At the r2SCAN+rVV10 level, Ga$_{7}$AlAs$_{8}$ (gallium aluminum arsenide) (#216) shows a shear modulus of 47 GPa and a Young's modulus of 117 GPa.
According to r2SCAN meta-GGA, Sc$_{5}$SbSe$_{4}$ (#166) has a shear modulus of 46 GPa and a Young's modulus of 117 GPa.
According to r2SCAN meta-GGA, Li5Ti8O16 (P1) has a shear modulus of 99 GPa and a Young's modulus of 248 GPa.
At the r2SCAN meta-GGA level, Y$_{2}$AlTe (yttrium aluminum telluride) (#63) shows a shear modulus of 40 GPa and a Young's modulus of 99 GPa.
According to r2SCAN meta-GGA, hexacelsian (BaAl$_{2}$Si$_{2}$O$_{8}$) (#147) has a shear modulus of 38 GPa and a Young's modulus of 100 GPa. Experimentally, BaAl2Si2O8 (celsian, C2/c) has a Young's modulus of 100 GPa (ceramic, 298 K, flexural modulus, flexure).
At the r2SCAN meta-GGA level, Pd$_{13}$Te$_{2}$ (palladium telluride) (#12) shows a shear modulus of 31 GPa and a Young's modulus of 87 GPa.
According to r2SCAN+rVV10, MoTeSe (#186) has a shear modulus of 33 GPa and a Young's modulus of 80 GPa.
At the r2SCAN+rVV10 level, Sc$_{3}$N$_{2}$S (#164) shows a shear modulus of 125 GPa and a Young's modulus of 301 GPa.
At the r2SCAN+U level, β-VTeO4 (P21/c) shows a shear modulus of 30 GPa and a Young's modulus of 71 GPa.
At the r2SCAN meta-GGA level, HfTiB4 (P6/mmm) shows a shear modulus of 259 GPa and a Young's modulus of 582 GPa.
At the DFT (PBEsol) level, ZrCo$_{2}$Si$_{2}$ (zirconium cobalt silicide) (#139) shows a shear modulus of 119 GPa and a Young's modulus of 299 GPa.
At the r2SCAN+U level, Ca$_{2}$Mn$_{3}$O$_{8}$ (calcium manganese oxide) (#12) shows a shear modulus of 65 GPa and a Young's modulus of 169 GPa.